DFT results

1. PtSi in Pnma, MnP-type structure, axes b < a < c, in shear on (010) along [001], other stresses relaxed: r²SCAN (remark: in r2SCAN the structure is unstable, or nearly so, even before it's strained) shortest Si–Si bond length at peak stress among bonds present in the unstrained crystal 2.51 angstrom, d_max(Si–Si) at peak stress over the neighbour pairs of the undeformed lattice 3.44 angstrom, shortest Pt–Si bond length at peak stress among bonds present in the unstrained crystal 2.36 angstrom, maximum Pt–Si bond length at peak stress (bonds as defined in the unstrained crystal) 3.04 angstrom, shortest Pt–Pt bond length at peak stress among bonds present in the unstrained crystal 2.88 angstrom, d_max(Pt–Pt) at peak stress over the neighbour pairs of the undeformed lattice 2.95 angstrom